DFT results

Ir₁₀TiTa in Pmmm, 1 + 1 superlattice | r2SCAN | mean distance from Ta to its 12 nearest neighbours 2.741 Å